First-principles data

1. hydroxylated m-HfO<sub>2</sub>(001) slab with 7.6 bridge-bonded OH per nm² of surface, surface Hf atom (bonded to 6 O, and to C of the adsorbate; 1.2 Å below the adsorbate-free surface's top heavy atom) beside intact adsorbed HfCp(NMe2)3, coverage 0.95 per nm²: HSE06 ΔSCF on r2SCAN+rVV10 geometries (remark: its lab check passed, but had no case like this; partly dissociated, with a bond stretched by over 18%; at best metastable, as a reacted form is lower; less sure for a transition metal in a compound) hafnium 4f7/2 core-electron binding energy shift (ΔCEBE) from the same level in the substrate -0.30 eV
2. OH-terminated α-cristobalite SiO<sub>2</sub>(101) bearing 4.9 single Si–OH groups per square nanometer, Hf atom (in a molecule with no bond to the surface; bonded to 12 C) of intact adsorbed HfCp2Me2, coverage 0.61 per nm²: r2SCAN ΔSCF on r2SCAN+rVV10 geometries (remark: not checked against measurements; less sure for a transition metal in a compound) core-level Hf 4f7/2 binding-energy shift (relative to Hf bonded to 12 C in gaseous HfCp2Me2) -0.22 eV, initial-state part of the Hf 4f7/2 shift (relative to Hf bonded to 12 C in gaseous HfCp2Me2) 0.33 eV, final-state (screening) part of the Hf 4f7/2 shift (relative to Hf bonded to 12 C in gaseous HfCp2Me2) -0.55 eV